Calculated properties

LC-ωPBE-D3(BJ)/SMD//B3LYP-D4 predicts that the Si–Si bond-breaking reaction between water and Si(OH)3-Si(SiH3)2GeH3 (a cluster representing SiGe) under aqueous conditions (pure water, 3 explicit water molecules added, via the associative pathway) (remark: this method missed its lab check; the change with temperature is unreliable) has a log₁₀(k_TST/s⁻¹) per bond (pure H₂O, 80 °C) of -1.2 and a log₁₀(k_TST/s⁻¹) per bond (pure H₂O, 160 °C) of 0.0.

LC-ωPBE-D3(BJ)/SMD//B3LYP-D4 gives the oxidation of the germanium model compound Ge(OH)3–GeH3 at its Ge–Ge bond by the ClO⁻ anion in water (3 extra explicit waters, c(etchant) = 1 mol/L, oxidation in one step) (remark: this method missed its lab check; the change with temperature is unreliable; only the oxidant's O transfer was searched, and its Cl transfer may be much faster; ωB97M-V's barriers for Ge and SiGe are far above those from measured etch rates) a log10 of the pseudo-first-order Eyring rate constant per bond in s⁻¹ at 80 °C and 1 mol/L etchant of -4.8.